DFT results

OH-terminated α-cristobalite SiO<sub>2</sub>(101) with 4.9 OH nm⁻² as single silanols, reaction O-AlMe(OiPr)* + H2O2 → O-Al(OMe)(OiPr)* + H2O (oxidant's insertion; following O-H* + AlMe2(OiPr) → O-AlMe(OiPr)* + CH4; the grafted Al is bonded to one O and one OH of the surface), 1.63 nm² supercell by HSE06-D3(BJ)//r2SCAN+rVV10 with a ωB97M-V cluster correction (remark: not checked against measurements) => pre-reaction adsorption energy (negative = energetically favorable) -0.81 eV, energy of the separated products relative to the separated reactants -3.76 eV, E(adsorbed products before desorption) − E(separated reactants) -4.28 eV, ΔE<sub>des</sub> (gaseous product) 0.52 eV